Computed values

DFT (r2SCAN) predicts that NdZn2Si2 (space group I4/mmm) has a ρ_calc of 6.08 g/cm3, an energy relative to competing phases of 62 meV per atom and a DOS at EF of 0.33 per eV per atom. DFT (r2SCAN) gives TiMnPd2 (space group P4/mmm) a ρ_calc of 8.82 g/cm3, a crystal binding energy relative to isolated atoms of 4.56 eV per atom and a DOS at EF of 0.823 per eV per atom.